First-principles data

formula & symmetry & system & functional & remark & result \\
\hline
ordered Hf$_{0.5}$Zr$_{0.5}$O$_2$ & Pc & Au-on-Hf substitution ($\mathrm{Au_{Hf}}$), net spin 1 μB at charge 0 and 0 μB at charge -1 & HISS & this method missed its lab check & (1-/0) acceptor level above the valence band 1.93 eV; (1-/0) acceptor level below the conduction band 4.56 eV \\
cubic Y2O3 & Ia-3 & Al on Y's site next to Ge on Y's site, in its lowest form at each charge & HSE06 & its two charges lie on unlike sites or axes; not checked against measurements & (1-/1+) transition level above the valence band 3.64 eV; rate of change with pressure of E$_T$ − E$_V$ for the (+1/-1) level 50 meV/GPa; pressure coefficient of E$_C$ − ε(+1/-1) -21 meV/GPa \\